DFT results

Crystal	System	Theory	Remark	net Ru growth per cycle at 400 °C [atoms/nm²]
thermal ALD of Ru on Ru(0001) from Ru(EtCp)(dmpd), then HCOOH	doses: 10 Pa for 2 s then 100 Pa for 10 s, with 5 s purges, dmpd: 2,4-dimethylpentadienyl	a mean-field microkinetic model on r2SCAN+rVV10//rev-vdW-DF2 (worse than guessing on published processes)	this model missed its lab check; the model has no sink for the precursor's carbon, so any that stays limits growth; self-limited growth, with solid C favoured	0.43